crystal & system & theory & remark & result \\
\hline
p(2×2)-O on Ru(0001) at a quarter monolayer in hcp hollows & band of the bend of CH bonded to two C and Pt (mixed with the C-C stretch of CH bonded to two C and Pt; the highest in wavenumber of 7 such; one mode per cell) at the reacting site after the step Pt(MeCp)Me3 → Pt(MeCp)Me2* + Me*, 1.0 nm² surface cell & r2SCAN+rVV10 & not checked against measurements; the product may have lower forms & surface-normal component of the infrared intensity per cell 0.0 km/mol \\
amorphous InGaZnO4 with 6.9 OH per nm² & band of the O-H stretch of hydrogen-bonded OH bonded to Ga and In (one mode per cell) at the reacting site after the step O-H* + O-MoO2Cl* → (O)2MoO2* + HCl (earlier: MoO2Cl2 binds at O-H and loses Cl as HCl), 1.2 nm² cell & DFT-PBEsol & not checked against measurements; one small patch, and a learned potential made the glass; the product may have lower forms; rough, from few k-points & IR intensity per cell summed over both in-plane directions 2100 km/mol \\
(-111) facet of monoclinic HfO2 hydroxylated to 2.3 terminal and 2.3 bridging OH sites per nm² & band of the symmetric Mo-O stretch of O bonded to Hf and Mo (one mode per cell) at the reacting site before the step O-MoO2Cl* + H2O → O-MoO2(OH)* + HCl (earlier: MoO2Cl2 binds at O-H and loses Cl as HCl), 1.3 nm² surface cell & r2SCAN+rVV10 & not checked against measurements & surface-normal component of the infrared intensity per cell 65 km/mol \\
clean Mo(110) surface & band of the C-C stretch of CH3 bonded to C (2 modes per cell) at the reacting site after the step ZnEt2 → ZnEt* + Et*, 1.1 nm² surface cell & rev-vdW-DF2 & not checked against measurements; the product may have lower forms & surface-normal component of the infrared intensity per cell 1.0 km/mol \\